{"formula": "4H-SnS2", "sg": "P63mc", "case": "Re substituting for Sn, 1 in 8", "xc": "rVV10", "lattice constant a [Å]": 3.749, "lattice constant c [Å]": 11.44, "average nearest-neighbor distance at the 6-coordinate dopant site [Å]": 2.423, "per-atom volume change ΔV/V0 [%]": -1.950}
{"formula": "1T-SnSe2", "sg": "P-3m1", "case": "W substituting for Sn, 1 in 9", "xc": "SCAN", "remark": "doubtful: it includes the strain energy of another functional's geometry", "energy of substitution [eV]": 1.1}
{"formula": "SnPb2Cd2S5", "sg": "Cm, monoclinic", "xc": "MS-PBEl", "remark": "doubtful: it includes the strain energy of another functional's geometry", "formation energy [eV/atom]": -0.4}
{"formula": "Sc3Ru2Pt", "case": "(101) slab, about 12 Å thick ({310} on the underlying cubic axes), with Co for the outermost Ru", "xc": "DFT (r2SCAN)", "remark": "doubtful", "workfunction [eV]": 3.2}
{"formula": "ScZn2Ga", "sg": "P4/mmm, tetragonal", "case": "In_Ga, 1 in 8", "xc": "hybrid DFT (HSE06)", "DOS within ~0.4 eV of EF [states/eV per atom]": 0.451}
{"formula": "Rb2MgCl2I2", "sg": "I4/mmm, tetragonal", "xc": "mBEEF", "remark": "doubtful: it includes the strain energy of another functional's geometry", "formation energy [eV/atom]": -1.9}
{"formula": "NbIrCuAl (110) surface", "sg": "F-43m, cubic", "case": "6.5 Å film", "xc": "DFT (PBEsol)", "workfunction [eV]": 4.6}
{"formula": "TiNbCAs", "sg": "P-3m1, trigonal", "xc": "DFT (r2SCAN)", "lattice constant a [Å]": 3.281, "lattice constant c [Å]": 11.86}
{"formula": "RuSeTe", "sg": "P21/c", "case": "(001) surface, 12.3 Å film", "xc": "DFT (r2SCAN)", "computed min. direct gap [eV]": 0.750}
{"formula": "copper germanate (010) surface", "sg": "P21/c, monoclinic", "case": "6.8 Å film", "xc": "HISS", "remark": "doubtful: it includes the strain energy of another functional's geometry", "γ_surf [J/m^2]": 1.0}
{"formula": "TaW3S5Se3", "sg": "Cm", "case": "neutral Se-on-W antisite (site 2 of 3), 24-atom cell, from the pure elements", "xc": "HSE06+D3(BJ)", "remark": "doubtful: it includes the strain energy of another functional's geometry", "defect formation energy [eV]": 4.6}
{"formula": "Hf4NbMoC5N", "sg": "P1, triclinic", "xc": "HISS+SOC", "DOS within ~0.4 eV of EF [states/eV per atom]": 0.295}
{"formula": "ZnPbF6 (10-10) surface", "sg": "R-3, rhombohedral", "case": "4.6 Å film", "xc": "DFT (r2SCAN)", "ionisation energy [eV]": 8.8}
{"formula": "NiSiP2", "sg": "P-4m2, tetragonal", "case": "neutral Si_P, 32-atom cell, from the pure elements", "xc": "hybrid DFT (HSE06)", "remark": "doubtful: it includes the strain energy of another functional's geometry", "defect formation energy [eV]": 1.0}
{"formula": "molybdenum trioxide", "sg": "Cc, monoclinic", "xc": "N12", "remark": "doubtful", "formation energy [eV/atom]": -1.9, "measured": "MoO3 (Pnma): formation enthalpy = -712 kJ/mol, or -1.84 eV/atom (298 K)"}
{"formula": "Ta3MoS6Se2", "sg": "Imm2, orthorhombic", "case": "neutral Se_i, 24-atom cell", "xc": "HSE06+D3(BJ)", "DOS within ~0.4 eV of EF [states/eV per atom]": 0.231}